DFT results

Q: What does optB88-vdW//r2SCAN+rVV10 give for the reaction Ru(tmm)(CO)3 → Ru(tmm)(CO)2* + CO (Ru(tmm)(CO)3 = tricarbonyl(trimethylenemethane)ruthenium) at a full inhibitor layer of acetylacetone (enol) (bound by Hacac + NH2* → C5H7O2* + NH3; 3.4 per nm²), less one molecule per cell, on a-Si3N4 with 4.3 NH2/nm² and 4.3 NH/nm² (slab cell with a surface area of 1.16 nm²) (remark: not checked against measurements; its edge-sharing tetrahedra may be unusually reactive; one patch of a glass that a learned potential made; the slab has a lower form)?
A: The ΔE_rxn (separated reactants → adsorbed products) is 0.93 eV and the reaction energy including product desorption, relative to the separated reactants is 1.18 eV.

Q: What does HSE06 give for the Si–N complex (Si_In–N_O) in bixbyite diindium trioxide (charge +3, spin 1/2, on the In site with 6 O at a mean 2.19 Å, about C1 symmetry, nucleus: In with 5 O at 2.12 to 2.15 Å, 3.0 Å from the atom with the most spin)?
A: The ¹¹⁵In nuclear quadrupole coupling constant is 247 MHz, the EFG asymmetry parameter η is 0.35, the Voronoi spin population of the atom is 0.001 electrons, the Ns↑ − Ns↓ in the atom's PAW sphere is -0.001 electrons and the d-orbital spin population in the atom's PAW sphere is 0.001 electrons.

Task: estimate the r2SCAN with HSE06 band edges result for Au on Zr's site in HfZrO4 [P21] (an ordered alloy, in the growth that favours it most, with chemical potentials relative to the elements of 0 eV for Au and -9.04 eV for Zr) (remark: not checked against measurements).
Answer: formation energy at the VBM for charge state +1 2.17 eV, formation energy at the VBM for charge state 0 3.52 eV, formation energy at the VBM for charge state -1 5.13 eV, formation energy at the VBM for charge state -2 8.08 eV, formation energy at the VBM for charge state -3 11.48 eV and defect formation energy at mid-gap 2.27 eV

Q: What does r2SCAN+rVV10 give for the reaction Mo(NtBu)2(NMe2)2 → Mo(NtBu)2(NMe2)* + NMe2* (Mo(NtBu)2(NMe2)2 = bis(tert-butylimido)bis(dimethylamido)molybdenum) at a full inhibitor layer of ethanol (bound by EtOH → C2H5O* + ½ H2; 5.9 per nm²) on bare Mo(110) (1.54 nm² cell) (remark: not checked against measurements; an unconfirmed saddle; its electronic state is in doubt; the inhibitors move aside, over an unknown barrier)?
A: The ETS − E(separated reactants) is 2.29 eV, the activation barrier relative to the adsorbed state is 3.05 eV and the transition-state energy difference between the inhibited and uninhibited surfaces (inhibited − uninhibited, each at its best site) is 6.94 eV.